DFT results

AlGaSeTe2 monolayer (α-In2Se3 type, Te-Al-Se-Ga-Te bottom to top), relaxed from polar initial positions, fourfold metal on the lower side, sixfold on the upper by HSE06 on r2SCAN+rVV10 geometries (remark: not checked against measurements; the polar form is unstable; another form is lower than the polar one) -> vertical 2D polarization (up is positive) -8.36 pC/m, ΔV (vacuum above minus vacuum below) -0.944 V